DFT results

We ran r²SCAN on C₃Si₇ (Cm) (+1.6% biaxial strain in the (001) plane) and found that its density of states N(E) averaged over approximately EF ± 0.2 eV is 0.091 states/eV per atom, its strain energy is 6.607 meV/atom and its average of the two in-plane principal stresses (tension taken as positive) is 4.692 GPa.

When Y2Fe2In (Cmmm) is calculated with HSE, the density of states N(E) averaged over approximately EF ± 0.2 eV is 0.527 states/eV per atom, the VRH shear modulus G is 33.37 GPa, the Hill-averaged Young's modulus is 88.29 GPa, the Voigt-Reuss-Hill Poisson ratio ν_VRH is 0.323, the longitudinal acoustic velocity (polycrystalline average) is 4.429 km s⁻¹ and the transverse wave speed cT in a polycrystalline solid is 2.265 km s⁻¹.

When Mn₂BiSb₃ (Fmm2) is calculated with GGA-PBEsol, the density of states N(E) averaged over approximately EF ± 0.2 eV is 0.625 states/eV per atom, the DOS spin polarization near EF is -5.68 % and the highest spin magnetic moment among all atomic sites is 2.962 μB.

When Ti₂MnIr₂PdAl₂ (P4̄m2) (+2.4% biaxial strain in the (001) plane) is calculated with r²SCAN, the density of states N(E) averaged over approximately EF ± 0.2 eV is 0.323 states/eV per atom and the average of the two in-plane principal stresses (tension taken as positive) is 6.263 GPa.

When TaTiRh₂ (P4/mmm) is calculated with GGA-PBEsol, the density of states N(E) averaged over approximately EF ± 0.2 eV is 1.091 states/eV per atom and the mean carrier speed at the Fermi energy is 4.154 10⁵ m/s.

We ran GGA-PBEsol on AuNiSn (P6̄2m) (-0.8% biaxial strain in the (11-20) plane) and found that its density of states N(E) averaged over approximately EF ± 0.2 eV is 0.513 states/eV per atom, its strain energy is 0.163 meV/atom and its average of the two in-plane principal stresses (tension taken as positive) is -0.286 GPa.

We ran rev-vdW-DF2 on CrP₂Se₆ (R3) (-3% biaxial strain in the (0001) plane) and found that its density of states N(E) averaged over approximately EF ± 0.2 eV is 0.498 states/eV per atom, its DOS spin polarization near EF is 68.80 %, its highest spin magnetic moment among all atomic sites is 2.533 μB, its strain energy is 11.60 meV/atom and its average of the two in-plane principal stresses (tension taken as positive) is -2.631 GPa.

We ran WC on Pd3S (Cmcm) (-2% biaxial strain in the (010) plane) and found that its density of states N(E) averaged over approximately EF ± 0.2 eV is 0.363 states/eV per atom.

We ran r²SCAN on SrPtZn4 (P-6m2) and found that its density of states N(E) averaged over approximately EF ± 0.2 eV is 0.495 states/eV per atom.

When Lu₆PdIn₂ (P6̄2m) is calculated with LAK, the density of states N(E) averaged over approximately EF ± 0.2 eV is 0.994 states/eV per atom.

We ran r²SCAN on Y2AuCu (Pmc21) and found that its density of states N(E) averaged over approximately EF ± 0.2 eV is 0.744 states/eV per atom.

When D019 V3Sn (P63/mmc) is calculated with r2SCAN+rVV10, the density of states N(E) averaged over approximately EF ± 0.2 eV is 1.154 states/eV per atom.

We ran r²SCAN on Rh3IrAl4 (P4/mmm) (+1% biaxial strain in the (110) plane) and found that its density of states N(E) averaged over approximately EF ± 0.2 eV is 0.279 states/eV per atom, its strain energy is 3.314 meV/atom and its average of the two in-plane principal stresses (tension taken as positive) is 3.978 GPa.

When Mn5Fe (Amm2) is calculated with GGA-PBEsol, the density of states N(E) averaged over approximately EF ± 0.2 eV is 1.235 states/eV per atom.

When 1T-tantalum(IV) telluride (P3̄m1) is calculated with HSE06+D3(BJ), the density of states N(E) averaged over approximately EF ± 0.2 eV is 0.444 states/eV per atom and the mean carrier speed at the Fermi energy is 6.925 10⁵ m/s.

When Y₄Sb₃S (Pmm2) is calculated with HSE, the density of states N(E) averaged over approximately EF ± 0.2 eV is 0.254 states/eV per atom.

We ran GGA-PBEsol on Mn₂Ga₃ (P3̄m1) (-1.2% biaxial strain in the (0001) plane) and found that its density of states N(E) averaged over approximately EF ± 0.2 eV is 0.643 states/eV per atom, its DOS spin polarization near EF is 29.06 %, its highest spin magnetic moment among all atomic sites is 1.647 μB, its magnetocrystalline anisotropy energy (positive for an easy axis) is 0.026 meV/atom, its volumetric magnetocrystalline anisotropy Kmc (positive for easy axis, negative for easy plane) is 0.300 MJ/m³ and its orbital moment m_orb of the most strongly magnetic element is 0.020 μB.

When Nb₃Ru (Cmcm) (+3% biaxial strain in the (001) plane) is calculated with OFR2, the density of states N(E) averaged over approximately EF ± 0.2 eV is 0.616 states/eV per atom.

We ran LDA on YPo (Fm3̄m) and found that its density of states N(E) averaged over approximately EF ± 0.2 eV is 0.599 states/eV per atom and its mean carrier speed at the Fermi energy is 7.622 10⁵ m/s.

We ran r²SCAN on Cr₂PdTe₆ (P3̄1m) (at 4 GPa) and found that its density of states N(E) averaged over approximately EF ± 0.2 eV is 0.349 states/eV per atom, its DOS spin polarization near EF is 29.90 % and its highest spin magnetic moment among all atomic sites is 2.679 μB.

When Sc₃Co₂Al₄ (P6̄) (spins ferromagnetic) is calculated with r²SCAN, the density of states N(E) averaged over approximately EF ± 0.2 eV is 0.463 states/eV per atom, the DOS spin polarization near EF is -6.93 % and the highest spin magnetic moment among all atomic sites is 0.709 μB.

When V5Ru2Fe (I4/mmm) is calculated with mBEEF, the density of states N(E) averaged over approximately EF ± 0.2 eV is 0.713 states/eV per atom.

We ran r²SCAN on Ga₄NAs₂Bi (R3m) and found that its density of states N(E) averaged over approximately EF ± 0.2 eV is 0.153 states/eV per atom.

When V₂RhNi (P4/mmm) is calculated with SCAN, the density of states N(E) averaged over approximately EF ± 0.2 eV is 1.088 states/eV per atom and the mean carrier speed at the Fermi energy is 3.352 10⁵ m/s.